Calculated properties

When tetragonal Cl6K2LiSc (I4/m) is calculated with MS0 (remark: doubtful: it includes the strain energy of another functional's geometry), the E_f is -2.21 eV atom⁻¹.
We ran PET-OMAD-S (machine-learned potential) on tetragonal NbSbZr (I4/mmm) and found that its E_f is -0.57 eV atom⁻¹.
When CaCo2N2 (I4/mcm) is calculated with WC, the E_f is -0.55 eV atom⁻¹.
We ran r2SCAN meta-GGA on monoclinic AlAs2Ga5P4 (Pm) and found that its E_f is -0.53 eV atom⁻¹.